Calculated properties

With r²SCAN ΔSCF on HSE06 geometries, we obtain for an O atom (bonded to 3 Hf at 2.01 to 2.25 Å; 0.4 Å from the defect's centre; 5.1 Å into the amorphous HfO2 from the interface) at an O vacancy (charge +2; 5.3 Å into the amorphous HfO2 from the interface) in a stack of HfO2 on Si(001) (remark: atoms' shifts narrowly missed their lab check; one small model of the interface; includes a wider rearrangement of the stack; atoms move off their sites; the defect has rebonded away from its first site; not converged with the cell's size) a ΔE_B(O 1s) relative to the same atom in the defect-free system of 0.72 eV.

With LAK ΔSCF on r²SCAN geometries, we obtain for a random atom in amorphous oxide of Ga and Zn in the atomic ratio 2:1 (free of defects) (remark: not checked against measurements; a learned potential made the glass) a shift in O 1s core-electron binding energy (ΔCEBE) from the O average of the film without defects, maximum of 64 sites of 0.75 eV, a 1-sigma scatter of the oxygen 1s core-electron binding energy shift (ΔCEBE) across 64 sites of 0.46 eV, a ΔBE(O 1s) vs. the defect-free film's O mean, avg. of the 30 sites bonded to 2 Ga + 1 Zn of 0.02 eV, a ΔBE(O 1s) vs. the defect-free film's O mean, avg. of the 4 sites bonded to 2 Ga + 2 Zn of 0.06 eV, an average O 1s binding energy shift of the 18 O atoms coordinated by 3 Ga, with respect to the O average in the defect-free film of 0.44 eV and a ΔBE(O 1s) vs. the defect-free film's O mean, avg. of the 7 sites bonded to 1 Ga + 2 Zn of -0.69 eV.